Calculated properties

compound & symmetry & system & theory & remark & calculated smallest direct gap [eV] \\
\hline
Ga4NP2As & Cm & biaxial ε∥ = +1.2%, (001) plane & HSE06 & - & 0.483 \\
TlCs2Cl3 & Immm & +1.5% biaxial strain parallel to (001), zero out-of-plane strain & GLLB-SC & - & 7.109 \\
NaK3Rb2O2Te & Pmm2 & - & LDA & - & 0.628 \\
ScB4N5 & I-4m2 & - & r2SCAN & doubtful: the gap is so narrow that the bands may be crossed or inverted & 1.240 \\
CsSbO2 & C2/c & - & HSE06 & - & 3.398 \\
calcium metatantalate (CaTa2O6) & C2/m & - & HSE06 & - & 5.869 \\
CdZnMg4S6 & C2/m & P = 15 GPa & HSE06 & - & 2.858 \\
Ge2STe3 & Cm & biaxial ε∥ = -0.8%, (001) plane & HISS & - & 0.964 \\
Al5As4Sb & R3m & - & evGW0@PBEsol & - & 1.814 \\
sodium aluminate (NaAlO2) & I-42d & - & HSE06 & - & 6.012 \\
AuK4RbAs2 & R-3m & - & r2SCAN & - & 1.509 \\
OsNbLiSi & F-43m & - & M11 & - & 6.335 \\